Calculated properties

Q: What does r2SCAN+rVV10 give for orthorhombic Ba(OH)₂·3H₂O (Pnma)?
A: The rms displacement along one axis at 0 K (Ba) is 0.041 Å, the rms displacement along one axis at 0 K (O) is 0.073 Å and the rms displacement along one axis at 0 K (H) is 0.132 Å.

Q: What does r²SCAN give for orthorhombic ytterbium thioaluminate (YbAl₂S₄) (Cccm) (at 300 kelvin)?
A: The lattice thermal conductivity (a) is 5.6 W/(m K), the lattice thermal conductivity (b) is 1.6 W/(m K) and the lattice thermal conductivity (c) is 1.6 W/(m K).